Simulation summary

## Sr2NpZrS6 (P21/c)
r²SCAN+rVV10 shifted to the HSE06 gap results
refractive index at 589 nm (at 7° from a): 2.68
refractive index at 589 nm (nearly perpendicular to the ab plane): 2.72
refractive index at 589 nm (along b): 2.74